DFT results

With PBEsol, we obtain for Cu2ScGaO4 (space group P-3m1, No. 164) a mass per unit volume of 5.383 g/cm³, an avg. NN distance rNN of 1.884 Å, an a-axis length of 3.092 Å, a c-axis length of 11.39 Å and a ⟨dNN⟩ (Sc site, 6-fold coordination) of 2.079 Å.
With PBEsol, we obtain for ZrHfSiO6 (space group P2221, No. 17) (ordered P2221 structure with 100% unlike-atom pairs) a mass per unit volume of 3.513 g/cm³, an avg. NN distance rNN of 1.767 Å, an a-axis length of 5.984 Å, a b of 6.386 Å and a c-axis length of 9.743 Å.
Calculations on In2GaN2Sb (space group P3m1, No. 156) with PBE yield a mass per unit volume of 6.334 g/cm³, an avg. NN distance rNN of 2.211 Å, an a-axis length of 3.351 Å, a c-axis length of 12.11 Å and a ⟨dNN⟩ (N site, 4-fold coordination) of 2.109 Å.
Calculations on ordered Cd0.25Zn0.75Te (space group Pm, No. 6) with PBEsol yield a mass per unit volume of 5.765 g/cm³, an avg. NN distance rNN of 2.648 Å, an a-axis length of 7.172 Å, a b of 4.350 Å, a c-axis length of 7.560 Å and a β angle of the conventional unit cell of 90.03 deg.
With PBE, we obtain for ZnY6Ag (space group P-6m2, No. 187) a mass per unit volume of 5.347 g/cm³, an avg. NN distance rNN of 3.283 Å, an a-axis length of 6.886 Å, a c-axis length of 5.343 Å and a ⟨dNN⟩ (Zn site, 12-fold coordination) of 3.362 Å.
With PBEsol, we obtain for Ag3In3Sn2 (space group Pm, No. 6) a mass per unit volume of 8.232 g/cm³, an avg. NN distance rNN of 2.807 Å, an a-axis length of 5.600 Å, a b of 4.477 Å, a c-axis length of 7.289 Å and a β angle of the conventional unit cell of 91.74 deg.
Calculations on BaCaZrNbO6 (space group F-43m, No. 216) with PBEsol yield a mass per unit volume of 5.589 g/cm³, an avg. NN distance rNN of 2.187 Å, an a-axis length of 8.162 Å and a ⟨dNN⟩ (Ca site, 12-fold coordination) of 2.886 Å.
With PBEsol, we obtain for Sr2ZrPbO6 (space group Fm-3m, No. 225) a mass per unit volume of 6.512 g/cm³, an avg. NN distance rNN of 2.238 Å, an a-axis length of 8.344 Å and a ⟨dNN⟩ (Pb site, 6-fold coordination) of 2.121 Å.
With PBE, we obtain for TaZnB4 (space group Pmmm, No. 47) a mass per unit volume of 8.764 g/cm³, an avg. NN distance rNN of 1.991 Å, an a-axis length of 3.069 Å, a b of 3.354 Å, a c-axis length of 5.330 Å and a ⟨dNN⟩ (Zn site, 12-fold coordination) of 2.437 Å.
With LDA, we obtain for MgAl7 (space group R-3m, No. 166) a mass per unit volume of 2.697 g/cm³, an avg. NN distance rNN of 2.826 Å, an a-axis length of 2.846 Å, a c-axis length of 56.15 Å and a ⟨dNN⟩ (Mg site, 12-fold coordination) of 2.906 Å.
Calculations on HfTa5N6 (space group P-6m2, No. 187) with r²SCAN yield a mass per unit volume of 15.01 g/cm³, an avg. NN distance rNN of 2.208 Å, an a-axis length of 2.975 Å, a c-axis length of 16.85 Å and a ⟨dNN⟩ (Ta site, 6-fold coordination) of 2.213 Å.
With PBEsol, we obtain for Zn2HfGeO6 (space group R3, No. 146) a mass per unit volume of 7.533 g/cm³, an avg. NN distance rNN of 1.940 Å, an a-axis length of 5.145 Å, a c-axis length of 13.79 Å and a ⟨dNN⟩ (Ge site, 6-fold coordination) of 1.915 Å.
With PBEsol, we obtain for BAlN2 (space group P-4m2, No. 115) a mass per unit volume of 3.389 g/cm³, an avg. NN distance rNN of 1.693 Å, an a-axis length of 2.796 Å, a c-axis length of 4.126 Å and a ⟨dNN⟩ (B site, 4-fold coordination) of 1.643 Å.
Calculations on Sr2TiSnO6 (space group P4/mmm, No. 123) with PBEsol yield a mass per unit volume of 5.766 g/cm³, an avg. NN distance rNN of 2.124 Å, an a-axis length of 3.985 Å, a c-axis length of 7.939 Å and a ⟨dNN⟩ (Sr site, 12-fold coordination) of 2.815 Å.
With PBEsol, we obtain for Hg4P (space group R-3m, No. 166) a mass per unit volume of 12.85 g/cm³, an avg. NN distance rNN of 3.016 Å, an a-axis length of 3.016 Å, a c-axis length of 41.00 Å and a ⟨dNN⟩ (P site, 12-fold coordination) of 3.041 Å.
With rVV10, we obtain for HgGe2Br6 (space group P-3m1) a mass per unit volume of 5.059 g/cm³, an avg. NN distance rNN of 2.869 Å, an a-axis length of 4.079 Å, a c-axis length of 18.80 Å and a ⟨dNN⟩ (Hg site, 6-fold coordination) of 2.875 Å.
With r²SCAN, we obtain for MgSc2HfO6 (space group Imm2, No. 44) a mass per unit volume of 5.407 g/cm³, an avg. NN distance rNN of 2.013 Å, an a-axis length of 5.608 Å, a b of 8.291 Å, a c-axis length of 5.135 Å and an avg. 1NN shell distance (Hf site) of 1.926 Å.
With PBE, we obtain for TiMoRe2 (space group Fm-3m, No. 225) (biaxially strained by -3% in the (110) plane) a mass per unit volume of 14.57 g/cm³, an avg. NN distance rNN of 2.624 Å, a minimum first-shell distance around Mo of 2.626 Å, a maximum first-shell Mo–neighbour separation r_max of 2.723 Å and a lattice strain Δd/d0 of the (110) planes of 2.505 %.
Calculations on ZrTaMoSi6 (space group P2, No. 3) with r²SCAN yield a mass per unit volume of 6.733 g/cm³, an avg. NN distance rNN of 2.561 Å, an a-axis length of 4.781 Å, a b of 6.593 Å, a c-axis length of 4.813 Å and a β angle of the conventional unit cell of 119.3 deg.
Calculations on Ga5ScN6 (space group Cm) with PBEsol yield a mass per unit volume of 5.588 g/cm³, an avg. NN distance rNN of 1.953 Å, an a-axis length of 11.85 Å, a b of 3.231 Å, a c-axis length of 7.664 Å and a β angle of the conventional unit cell of 104.7 deg.
Calculations on Ti2C (space group Fd-3m, No. 227) (biaxially strained by +0.8% in the (110) plane) with PBEsol yield a mass per unit volume of 4.530 g/cm³, an avg. NN distance rNN of 2.092 Å, a minimum first-shell distance around C of 2.089 Å, a maximum first-shell C–neighbour separation r_max of 2.098 Å and a lattice strain Δd/d0 of the (110) planes of -0.435 %.
With LDA, we obtain for CuO (space group P42/mnm, No. 136) a mass per unit volume of 5.875 g/cm³, an avg. NN distance rNN of 1.877 Å, an a-axis length of 5.528 Å, a c-axis length of 2.943 Å and a ⟨dNN⟩ (Cu site, 4-fold coordination) of 1.909 Å. As measured, CuO (C2/c) has a density of 6.48 g/cm³.
Calculations on InGa2AlS6 (space group Cm, No. 8) with PBE yield a mass per unit volume of 3.547 g/cm³, an avg. NN distance rNN of 2.326 Å, an a-axis length of 17.63 Å, a b of 3.656 Å, a c-axis length of 7.024 Å and a β angle of the conventional unit cell of 101.7 deg.
With PBEsol, we obtain for rock salt InP a mass per unit volume of 5.954 g/cm³, an avg. NN distance rNN of 2.729 Å, an a-axis length of 5.459 Å and a ⟨dNN⟩ (P site, 6-fold coordination) of 2.729 Å. In the lab, InP (F-43m) shows a density of 4.81 g/cm³.